Computed values

| crystal | functional | computed lowest direct band-gap energy E_dir [eV] |
|---|---|---|
| rhombohedral yttrium oxychloride | PBEsol+D3(BJ) | 4.705 |